First-principles data

crystal & space group & system & method & result \\
\hline
HfCrAl4 & Pmma & neutral N interstitial, 24-atom cell & PBEsol & DOS near EF (about ±0.4 eV) 0.528 states/eV per atom; near-EF spin polarization -5.43 %; net spin magnetisation per cell 3.343 μ_B; largest local spin magnetic moment μ_spin 0.836 μ_B \\
Sc4Si3 & I-43d & - & rev-vdW-DF2 & DOS near EF (about ±0.4 eV) 0.524 states/eV per atom \\